Computed values

compound  system  method  remark  result
(000-1) face of 4H-SiC with one fluorine atom bonded to every surface carbon atom  etch step (*Si)3CF + HF(g) → (*Si)2CHF + *SiF (HF breaking the C-Si back bond), cell area 0.98 nm²  r2SCAN+rVV10  on the hexagonally stacked one of this polytype's two terraces; other bonds change too  C-H distance at the transition state (a bond that the reaction forms) 1.23 Å; Si-F distance at the transition state (a bond that the reaction forms) 1.76 Å; H-F distance at the transition state (a bond that the reaction breaks) 1.34 Å; C-Si distance at the transition state (a bond that the reaction breaks) 2.16 Å; lower bound on the transition state's imaginary frequency 799 cm-1
H-terminated Ge(110) except at the reaction site  reaction CH3* + H* → CH4(g) (recombinative desorption) at two top atoms that face each other across a trough (Ge-CH3 and Sn-H), 1.36 nm² supercell  r2SCAN+rVV10  -  C-H distance at the transition state (a bond that the reaction forms) 1.40 Å; Ge-C distance at the transition state (a bond that the reaction breaks) 2.23 Å; Sn-H distance at the transition state (a bond that the reaction breaks) 2.14 Å; lower bound on the transition state's imaginary frequency 1276 cm-1